Calculated properties

Crystal, Space group, Method, Remark, ω_max(Γ) [cm-1]
Ba2HOBr, "P3m1, trigonal", r²SCAN+rVV10, without LO-TO splitting, 891
Ba2SnTeS5, Cmc21, r²SCAN+rVV10, has imaginary modes; without LO-TO splitting, 330
ScCeO3, "Pnma, orthorhombic", r²SCAN+U, without LO-TO splitting, 660
Sn2CdBeAs4, "I-42m, tetragonal", r²SCAN+rVV10, without LO-TO splitting, 494
epsilon-NbN, "P63/mmc, hexagonal", DFT-r2SCAN, has imaginary modes; without LO-TO splitting, 533
La2ZnCoO6, R-3, r²SCAN+U, without LO-TO splitting, 654
Ba3PN, P63/mmc, r²SCAN+rVV10, has imaginary modes; without LO-TO splitting, 481
FeMg6O8, "Fm-3m, cubic", r²SCAN+U, without LO-TO splitting, 604